Calculated properties

bond scission in a free RhH(PF3)4 molecule to form RhH(PF3)3 and PF3 by r2SCAN-D4//ωB97X-D3(BJ) (remark: not checked against measurements) => bond dissociation energy (BDE) at 0 K 1.48 eV
amorphous InGaZnO4, O atom (bonded to 2 In, 1 Ga and 1 Zn; 3.19 Å from the defect) at an O vacancy holding one H (charge +1; as H on metal; the missing O was bonded to 3 In and 1 Ga; nearest metals In at 2.1 Å, In at 2.2 Å, Ga at 2.3 Å, In at 2.3 Å and Ga at 3.3 Å) by r²SCAN (remark: such values missed their lab check; a learned potential made the glass) => ¹⁷O QCC (C_Q) -1.61 MHz, quadrupolar asymmetry parameter η_Q 0.66